formula & space group & system & theory & remark & result \\
\hline
InGaAs₂ & - & W interstitial migration, ordered zinc-blende, +2 charge state, unpaired electrons: 2 & RPA+ on HSE06's orbitals & The search reached its limit of time before it had tried every likely hop, so a lower path is likelier than usual; If the spin changes on the way, to 4 unpaired electrons, the barrier in HSE06 could be as low as 0.90 eV; The program warned of gap_may_close & diffusion barrier in the (0 0 1) plane 1.13 eV \\
KF & - & F diffusion via vacancies, rock-salt, +1 charge state & HSE06 & - & migration barrier for a nearest-neighbor hop of 3.76 Å 0.67 eV \\
Ga2O3 & C2/m & Mn migration by the interstitial mechanism, β-phase, charge +2, unpaired electrons: 5 & r2SCAN & - & migration barrier height along [0 1 0] 0.61 eV; diffusion barrier in the (2 0 1̄) plane (upper limit) 1.31 eV; upper limit on E_mig for 3D diffusion 1.41 eV \\
cubic In₂O₃ & Ia3̄, No. 206 & Au interstitial migration, bixbyite, +1 charge state & HSE06 & - & E_mig for 3D diffusion 0.93 eV \\